Compound, Case, Functional, Remark, O K-edge absorption intensity at the top of peak 1 of 2 (as a cross section) [Mb], O K-edge absorption cross section at the 2nd of 2 peaks [Mb]
a-In-Ga-O (cation ratio In:Ga = 3:1), "O atom (of a hydroxyl; neighbours In at 2.21 Å (which has 6 O), In at 2.25 Å (6 O), In at 2.41 Å (7 O); H at 0.973 Å; 0.97 Å from the defect) at interstitial H (charge +1; as a hydroxyl; nearest metals In at 2.7 Å, In at 2.8 Å, In at 2.8 Å, Ga at 3.0 Å and In at 3.2 Å), 1 eV broadening, energy scale calibrated to ZnO's measured peak", LAK with a full core hole on r²SCAN geometries, not checked against measurements; a learned potential made the glass; includes a lasting rearrangement of the glass, 1.68, 0.62
"In-Ga-Zn oxide (amorphous, 1:3:2 metal atomic ratio)", "O atom (neighbours Ga at 1.87 Å (which has 4 O), In at 2.08 Å (5 O), In at 2.48 Å (6 O)), defect-free, quenched sample 1, 1 eV broadening, energy scale calibrated to ZnO's measured peak", r²SCAN with a full core hole, not checked against measurements; a learned potential made the glass, 1.05, 0.65